formula	space group	lab value	functional	remark	result
Ca(OH)2 on GeS	-	-	r²SCAN+rVV10	-	interlayer binding energy per unit area 14.9 meV/Å^2; interlayer spacing 2.27 angstrom; dipole-induced potential step at the interface -0.289 eV
P63/mmc C(0001) on Cmc21 Zn2PN3(100)	-	-	r²SCAN+rVV10	-	shortest distance across the interface 2.81 angstrom; interfacial dipole shift -0.406 eV
AlO$_2$H(100)/barium stannate (100)	-	-	r²SCAN+rVV10 with HSE06 band edges	-	VBO (film − the substrate) -0.587 eV; CBO (film − the substrate) 4.68 eV
Fm-3m Pt(100) on Pa-3 RuTe2(100)	-	-	r²SCAN+rVV10 with HSE06 band edges	this method failed a lab check: a barrier's change between two metals on one substrate	Φ$_{Bn}$ -0.287 eV; Φ$_{Bp}$ 0.987 eV
aluminum(111) grown on titanium dioxide (100) (P4$_2$/mnm)	-	-	r²SCAN+rVV10	-	shortest distance across the interface 1.80 angstrom; interfacial dipole shift -1.37 eV
lutetium niobate (010) grown on hexagonal cadmium selenide (11-20)	-	-	r²SCAN+rVV10	-	work per unit area to separate the interface into two free surfaces 0.523 J/m²; shortest distance across the interface 2.38 angstrom; interfacial dipole shift -0.0246 eV
1L-phosphorene/1L-molybdenum disulfide	-	-	r²SCAN+rVV10	-	interlayer binding energy per unit area 19.1 meV/Å^2; interlayer spacing 3.39 angstrom; dipole-induced potential step at the interface -0.0236 eV
1L-PtSeS/1L-zirconium disulfide	-	-	r²SCAN+rVV10	-	interlayer binding energy per unit area 14.4 meV/Å^2; interlayer spacing 3.25 angstrom; dipole-induced potential step at the interface -0.0222 eV
beryllium sulfide (110)/tantalum oxynitride (100)	-	-	r²SCAN+rVV10 with HSE06 band edges	-	VBO (film − the substrate) 1.20 eV; CBO (film − the substrate) 2.20 eV
cadmium(0001) on zirconia(001) (tetragonal zirconia type)	-	-	r²SCAN+rVV10 with HSE06 band edges	-	Φ$_{Bn}$ 0.743 eV
CdIn$_2$GeN$_4$	I-42m, tetragonal	-	r²SCAN	-	highest hole effective mass in any crystal direction 1.14 m_0; energy separation between the highest and second-highest valence bands at the VBM k-point 0.17 eV; smallest energy separation to the next band among states near the valence band maximum 0.09 eV; magnitude of the exchange splitting of the valence band edge 0.00 eV
titanium aluminum carbide 312 (0001) grown on lutetium monosulfide (100)	-	-	r²SCAN+rVV10	-	work per unit area to separate the interface into two free surfaces 2.27 J/m²; shortest distance across the interface 2.61 angstrom; Φ(film) − Φ(substrate) 2.23 eV
aluminum(111) grown on BiGaO$_3$(100), coincidence cell 3	-	-	r²SCAN+rVV10	-	shortest distance across the interface 1.78 angstrom; interfacial dipole shift 0.824 eV
dicobalt silicide (100) grown on hafnium triselenide (10-1), coincidence cell 3	-	-	r²SCAN+rVV10	this method failed a lab check: work of separation	work per unit area to separate the interface into two free surfaces 2.63 J/m²
BaTaO$_3$	Pm-3m, cubic	-	r²SCAN	-	density 8.88 g/cc; ΔE vs. competing phases 40 meV atom⁻¹; crystal binding energy relative to isolated atoms 6.85 eV atom⁻¹; DOS at the Fermi level 0.23 per eV per atom
ZrGeTe$_4$(010) grown on lanthanum zirconate (110)	-	-	r²SCAN+rVV10	-	work per unit area to separate the interface into two free surfaces 0.462 J/m²; shortest distance across the interface 3.10 angstrom; interfacial dipole shift 0.0272 eV
tungsten diboride (0001) grown on cadmium telluride (110)	-	-	r²SCAN+rVV10	-	shortest distance across the interface 2.68 angstrom; interfacial dipole shift 0.892 eV
indium antimonide (100) grown on strontium telluride (100)	-	-	r²SCAN+rVV10	-	work per unit area to separate the interface into two free surfaces 0.627 J/m²; shortest distance across the interface 3.30 angstrom; interfacial dipole shift 1.09 eV
zinc(II) selenide	-	band gap = 2.7 eV (p-type)	r²SCAN+rVV10	-	calculated bandgap 1.88 eV
film of vanadium on Ga$_2$AsSb(110)	-	-	r²SCAN with HSE06 band edges	this method failed a lab check: a barrier's change between two contacts on one III–V crystal; this method failed a lab check: a barrier's change between two nitrides or other such compounds on Si or Ge	Φ$_{Bn}$ 0.0281 eV; Φ$_{Bp}$ 0.384 eV
titanium trialuminide (001) grown on CsAgO(110)	-	-	r²SCAN+rVV10	-	shortest distance across the interface 1.77 angstrom; interfacial dipole shift 2.79 eV
gadolinium scandate (001) grown on tin dioxide (100)	-	-	r²SCAN+rVV10	-	work per unit area to separate the interface into two free surfaces 2.85 J/m²; shortest distance across the interface 1.99 angstrom; interfacial dipole shift -2.70 eV
zinc orthostannate (101) [spinel (111)] grown on tantalum borate (100)	-	-	r²SCAN+rVV10	-	work per unit area to separate the interface into two free surfaces 1.10 J/m²; shortest distance across the interface 1.92 angstrom; interfacial dipole shift -1.13 eV
potassium fluoride (100) grown on calcium titanate (010)	-	-	r²SCAN+rVV10	-	work per unit area to separate the interface into two free surfaces 1.62 J/m²; shortest distance across the interface 2.11 angstrom; interfacial dipole shift -2.68 eV
beryllium telluride (110) grown on rhombohedral germanium telluride (11-20)	-	-	r²SCAN+rVV10	-	work per unit area to separate the interface into two free surfaces 0.207 J/m²; shortest distance across the interface 2.51 angstrom; interfacial dipole shift 0.0969 eV
1L-platinum diselenide/1L-copper tungsten sulfide	-	-	HSE06 with r²SCAN's spin-orbit shift	-	calculated bandgap of the bottom layer 2.48 eV; calculated bandgap of the top layer 1.74 eV
copper indium sulfide (101) covered by silver subfluoride (10-10)	-	-	r²SCAN+rVV10 with HSE06 band edges	this method failed a lab check: a barrier's change between two metals on one substrate	Φ$_{Bn}$ 0.564 eV; Φ$_{Bp}$ 0.624 eV
platinum diphosphide (100)/BaCu$_2$O$_2$(001)	-	-	r²SCAN+rVV10 with HSE06 band edges	-	VBO (film − the substrate) -0.0624 eV; CBO (film − the substrate) -0.889 eV
calcium metaniobate (010)/tetragonal zirconia(001)	-	-	r²SCAN+rVV10 with HSE06 band edges	-	VBO (film − the substrate) -0.0699 eV; CBO (film − the substrate) -0.477 eV
silica(001) (I-42d) grown on rhombohedral alumina(01-12)	-	-	r²SCAN+rVV10	-	work per unit area to separate the interface into two free surfaces 3.30 J/m²; shortest distance across the interface 1.67 angstrom; interfacial dipole shift 2.15 eV
disilicon dinitride oxide (110)/bismuth oxide (010)	-	-	r²SCAN+rVV10 with HSE06 band edges	-	VBO (film − the substrate) -0.998 eV; CBO (film − the substrate) 2.59 eV
Zn$_x$Cd$_{1-x}$Te (x = 0.3125)/Zn$_{0.75}$Cd$_{0.0625}$Mg$_{0.1875}$Te heterojunction on Zn$_{0.375}$Cd$_{0.625}$Te(001)	-	-	HSE06 + SOC	-	CBO (second layer − the first layer) 0.351 eV; VBO (first layer − the second layer) 0.0520 eV; calculated bandgap of the first layer 1.40 eV; calculated bandgap of the second layer 1.81 eV